Compound; Symmetry; System; Theory; Remark; Result
IrRe3; Pm-3m; -; SOGGA; -; "shear modulus (Hill average) 231.1 GPa; Young's modulus (Hill average) 585.2 GPa; elastic constant C11 620.4 GPa; elastic constant C12 315.7 GPa; elastic constant C44 305.5 GPa; Poisson's ratio (Hill average) 0.266"
Ag2CdSiSeTe3; Aem2; ordered Cm structure with 42% unlike-atom pairs; PET-OMAD-S (machine-learned potential); -; "shear modulus (Hill average) 14.56 GPa; Young's modulus (Hill average) 39.60 GPa; highest zone-centre vibration of the computed cell 368.5 cm⁻¹; energy relative to the Cm order with 50% unlike pairs 0.780 meV/atom; Poisson's ratio (Hill average) 0.360; longitudinal speed of sound in a polycrystal 3.381 km/s"
Ir3Te2; R32; -; PET-OMat-S (machine-learned potential); -; "shear modulus (Hill average) 39.05 GPa; Young's modulus (Hill average) 107.4 GPa; elastic constant C11 231.4 GPa; elastic constant C12 147.8 GPa; elastic constant C13 83.11 GPa; elastic constant C33 215.3 GPa"
FePt6Cu; I4/mmm; -; EAM (force field); -; "shear modulus (Hill average) 77.05 GPa; Young's modulus (Hill average) 211.0 GPa; Poisson's ratio (Hill average) 0.369; longitudinal speed of sound in a polycrystal 4.394 km/s; transverse speed of sound in a polycrystal 2.002 km/s; elastic Debye temperature 279.2 K"
Yb2NiPdSb2; P-4m2; in the Yb2PdPtSb2 lattice; PBEsol; doubtful: the cells may be in different spin or electronic states, so their differences needn't come from the stated change; "shear modulus (Hill average) 32.96 GPa; Young's modulus (Hill average) 84.52 GPa; elastic constant C11 105.1 GPa; elastic constant C12 46.44 GPa; elastic constant C13 39.85 GPa; elastic constant C33 119.7 GPa"
Sc2MnCuPb4; Amm2; -; SevenNet-l3i5 (machine-learned potential); -; "shear modulus (Hill average) 14.98 GPa; Young's modulus (Hill average) 41.57 GPa; Poisson's ratio (Hill average) 0.387; longitudinal speed of sound in a polycrystal 2.919 km/s; transverse speed of sound in a polycrystal 1.252 km/s; elastic Debye temperature 149.1 K"
HfPt2SSe5; Cm; -; PET-OMAD-S+D3(BJ) (machine-learned potential); doubtful: it relaxed to a cell whose proportions differ from the given one's by over 8%; "shear modulus (Hill average) 27.62 GPa; Young's modulus (Hill average) 71.06 GPa; Poisson's ratio (Hill average) 0.286"
LiCuBi2Se4; P2/m; -; PET-OMat-S (machine-learned potential); -; "shear modulus (Hill average) 15.84 GPa; Young's modulus (Hill average) 42.94 GPa; Poisson's ratio (Hill average) 0.355; longitudinal speed of sound in a polycrystal 3.146 km/s; transverse speed of sound in a polycrystal 1.491 km/s; elastic Debye temperature 174.6 K"